Computed values

amorphous InGaZnO4 (cooled at 3 K/ps), O atom (bonded to 2 In, 1 Ga and 1 Zn; to 2 In and 1 Ga without the defect; 3.98 Å from the defect) at an O vacancy (charge +2; the missing O was bonded to 1 In, 1 Ga and 2 Zn; nearest metals Zn at 2.1 Å, Zn at 2.2 Å, Ga at 2.2 Å, In at 2.3 Å and Ga at 2.9 Å); DFT-r2SCAN (remark: such values missed their lab check; a learned potential made the glass); quadrupole coupling C_Q of ¹⁷O 4.64 MHz; field-gradient asymmetry η 0.20